Calculated properties

Within PBE, HfTiN₂ [P6̄m2] (biaxial ε_∥ = -2%, (112̄0) plane) (remark: doubtful) is found to have an average Fermi velocity of 4.368 10⁵ m/s.
Within optB88-vdW, ZnAuAg₂ [Pmm2] (remark: doubtful) is found to have an average Fermi velocity of 10.68 10⁵ m/s.